DFT results

At the DFT-PBEsol level, the (110) surface plane of zinc-blende BP (film 16.0 angstroms in thickness) shows an ionization energy of 5.48 eV.
According to MACE-MPA-0 (machine-learned potential), HgZnSSe (R3m) has a bulk modulus of 52 GPa.
According to DFT-PBEsol, TaVNb₄N₆ (P-62m) has a density of states within about 0.4 eV of the Fermi level of 0.134 states/eV per atom and an energy of mixing from TaNb2N3 and VNb2N3 in the P-62m structure of -1.003 meV/atom.
According to PET-OMat-S (machine-learned potential), a boron dopant on a carbon site (B_C) (site 1 of 2) in HfTa₂C₃ (Immm) (-1.5% biaxial strain in the (001) plane (cubic {110}), 1 in 15 substituted) has a substitution energy of 0.47 eV.
At the AM05 level, Na₂Li₄InSb (R-3m) shows a density of states within about 0.4 eV of the Fermi level of 0.318 states/eV per atom.
At the DFT-PBEsol level, InAl₄Sb₅ (R3m) shows an energy of formation of -0.09 eV/atom.
At the DFT (LDA) level, the (11-20) surface plane of MoP (P-6m2) (film 8.0 angstroms in thickness) shows a surface energy of 2.87 J/m2.
According to MACE-MPA-0 (machine-learned potential), Ta₂NbN₃ (Amm2) has a bulk modulus of 411 GPa.
At the MACE-MPA-0 (machine-learned potential) level, the (11-20) surface plane of Cu₂CdSn (P-6m2) (film 4.2 angstroms in thickness) shows a surface energy of 0.68 J/m2.
According to rVV10, a 2D sheet of AlN (P-6m2) (2L) (remark: doubtful) has an ionization energy of 5.67 eV. As measured, AlN (P63mc) has an ionisation energy of 9.5 eV (air-exposed epitaxial film, unchanged after sputter and anneal, synchrotron ARUPS).
According to AM05, YPdAl (P31m) has a density of states within about 0.4 eV of the Fermi level of 0.666 states/eV per atom.
At the DFT-PBEsol level, In substituting for Mg in MgZrN2 (R-3m) (1 in 7) shows a substitution energy of 2.81 eV.
At the rev-vdW-DF2 level, Sb substituting for Zr in HfZrTiSe6 (P3m1) (1 in 4) (remark: doubtful: it includes the strain energy of another functional's geometry) shows a substitution energy of 4.44 eV.
At the DFT-PBEsol level, a neutral Cd vacancy (site 3 of 4) in Cd4Zn2S3Se3 (P3m1) (36-atom cell) shows a mean outward shift of the defect site's first shell of neighbours of -0.295 Å and a largest shift of a host atom of 0.350 Å.
According to DFT-PBEsol, a gallium dopant on a germanium site (Ga_Ge) in GeCSi₆ (R3) (substituted fraction x = 1/4) (remark: doubtful: it includes the strain energy of another functional's geometry) has a substitution energy of -0.11 eV.
At the RPBE level, a neutral vacancy on the platinum sublattice (V_Pt) in ZrPtSi (Pnma) (24-atom cell, chemical potentials of the pure elements) (remark: doubtful: it includes the strain energy of another functional's geometry) shows a defect formation energy of 3.01 eV.